First-principles data

When amorphous InGaZnO4 (quenching rate = 270 K/ps) with one O atom replaced by Cl (mean over sites, Fermi level at the conduction band minimum, against ½Cl2 and ½O2) is calculated with HSE06 (relaxed in HSE06) (remark: a learned potential made the glass; not checked against measurements), the E_form, charge state +1 is 2.13 eV.
We ran PBEsol + Landauer transport on RuAl (CsCl structure) Σ3 (111)[1-10] STGB containing Mn substituted for Al (6.49 solute atoms per nm²) (remark: the same calculation in r2SCAN missed its lab check on pure metals' clean boundaries; the solute hardly binds there; the solute's site lies off the boundary plane; what a magnetic solute adds depends strongly on the functional; may not be converged) and found that its solute-induced increase in specific grain boundary resistance is 0.31 fΩ m², its ASR (area-specific resistance) is 1.81 fΩ m², its mean electron reflectance is 71.5 % and its specific Landauer conductance (per unit area) is 0.3946 ×10¹⁵ S/m².
When the asymmetric 27.8° grain boundary (2 -8 7)/(-10 4 1) (Σ13) in fcc Ir is calculated with DFT-r2SCAN, the largest interstitial void radius (void center to nearest nucleus) is 2.19 angstrom.
We ran r²SCAN+rVV10 on the reaction O-TaCl4* + GeH4 → O-TaHCl3* + GeH3Cl (ligand swap with a co-reactant; following O-H* + TaCl5 → O-TaCl4* + HCl; the grafted Ta is bonded to one O and one OH of the surface) on α-cristobalite SiO2(101) with 4.9 Q3 silanols (single Si-OH) per nm² (1.63 nm² cell) and found that its QTAIM (Bader) charge of the reacting Ta atom at the transition state is 2.66 e, its QTAIM (Bader) charge of the reacting Cl atom at the transition state is -0.60 e, its QTAIM (Bader) charge of the reacting Ge atom at the transition state is 1.49 e and its QTAIM (Bader) charge of the reacting H atom at the transition state is -0.46 e.
We ran r²SCAN+rVV10 on a supported Mo_5 cluster on bare WC(0001), W-terminated (lowest heaped or upright form) and found that its min. d(Mo–Mo), intracluster is 2.34 angstrom, its min. distance to a surface tungsten atom is 2.43 angstrom, its cluster charge by Bader (QTAIM) partitioning is -0.02 e, its ms of the cluster (Hirshfeld, net) is 0.5 μB and its binding energy of the cluster to the surface, relative to the free cluster in the same frozen geometry (positive if bound) is 14.77 eV.
When [SnCl2(OH)4]²⁻(aq) (octahedral, singlet) is calculated with ωB97M-V/SMD//B3LYP-D4 with 12 explicit outer waters, the intrinsic atomic orbital charge summed over the explicit outer waters is -0.53 e.
We ran harmonic transition-state theory on RPBE//rev-vdW-DF2 on Ru(CH2C(CH)CH2)(CO)3* → Ru(CO)3* + CH2C(CH)CH2* on Ru(0001) (remark: a ligand is bound by another atom than usual; only an estimate, as no saddle converged) and found that its base-10 logarithm of the forward reaction rate constant in s⁻¹ at 200 °C is 11.4, its base-10 logarithm of the forward reaction rate constant in s⁻¹ at 300 °C is 11.8 and its base-10 logarithm of the forward reaction rate constant in s⁻¹ at 400 °C is 12.1.
When amorphous indium gallium zinc oxide (In:Ga:Zn = 1:1:2 in atomic ratio) with interstitial oxygen (at a site where it rests at charge 0 as a peroxide ion, with O bonded to Ga at 1.89 Å, Ga at 1.97 Å, and O bonded to Zn at 2.10 Å, In at 2.14 Å, Fermi level at the conduction band minimum, against ½O2) is calculated with DFT-r2SCAN (remark: a learned potential made the glass; not checked against measurements, and a related check on crystals missed; one site in one model), the E_form, charge state 0 is 0.86 eV.
We ran optB88-vdW//rev-vdW-DF2 on *SiHCl2 → *SiCl2 + *H on the Si/Ti-terminated Ti5Si3(0001) facet (remark: the same calculation in rev-vdW-DF2 missed its lab check; the program warned about an electronic state) and found that its Ea from the adsorbed reactant is 0.25 eV.
We ran rev-vdW-DF2 on splitting of chemisorbed CH3OH into adsorbed CH2OH and a hydrogen adatom on Si-terminated Mo5Si3(110) (remark: not checked against measurements) and found that its reaction energy at infinite separation of the adsorbed species is -0.20 eV.
When a free-standing 0.44 nm diameter [100] nanowire of IrSi in Pnma (6 atoms per repeat, as Ir3Si3) is calculated with RPBE on rescaled r²SCAN geometries (remark: partly reconstructed from the ideal cut), the electronic DOS per atom at the Fermi energy (smearing applied, Fermi energy in the bandgap) is 0.215 states/(eV atom).
We ran ωB97M-V//r²SCAN+rVV10 on the etch step Br2(g) → Br (on its neighbour Si) + Br (on the site's own Si), with the surface's Si-Si parted (the first reaction of Br2 near the Si-Si back bond of (*Si)2(*SiH)SiH) on Si(100)-(2×1), with one H on each dimer atom (1.18 nm² cell) (remark: r2SCAN+rVV10 missed its lab check on barriers; another bond may react more easily) and found that its activation barrier relative to the adsorbed state is 0.78 eV, its transition-state energy vs. reactants at infinite separation is 0.57 eV, its Eb,rev is 3.32 eV and its max_(i<j) (Ej − Ei) along the reaction path is 0.78 eV.